Computed values

Compound	Theory	net magnetic moment μ [Bohr magnetons per atom]
half-Heusler MnPdTe	r²SCAN	0.00